Computed values

Formula, System, Method, Mean Bader charge of Mg [e]
aluminum-doped wurtzite Zn0.67Mg0.33O (4.17% of the cation sites) with 2.08% compensating cation vacancies, "fully relaxed, single Zn29Mg16Al2O48 SQS", r2SCAN+rVV10, 1.74